## γ-TiCu (space group P4/nmm), (001) surface, 11.9 Å film
DFT-PBEsol results
electron work function: 4.2 eV

## MnInV<sub>2</sub>O<sub>8</sub> (space group C2/m)
DFT-r2SCAN results
remark: doubtful: the run may have ended in a false, metastable or unconverged electronic or spin state
theoretical band gap E<sub>g</sub>: 0.0 eV